{"formula": "a-InGaZnO4 (cooling rate 3 K/ps)", "case": "In atom (bonded to 5 O; to 6 O without the defect; 2.98 Å from the defect) at an O vacancy holding one H (charge +1; as H on metal; the missing O was bonded to 1 In, 1 Ga and 2 Zn; nearest metals Zn at 1.7 Å, Zn at 1.8 Å, Ga at 2.1 Å, In at 3.0 Å and Zn at 3.2 Å)", "xc": "DFT-r2SCAN", "remark": "not checked against measurements; a learned potential made the glass; includes a lasting rearrangement of the glass; without the cell's charged background, about 0.2 eV higher per unit of positive charge; with the core hole its sign may differ", "ΔEB(In 1s, initial state) with respect to the pristine-film In average [eV]": 0.17, "In 1s BE shift (initial state only, same atom, defective minus pristine) [eV]": 0.20}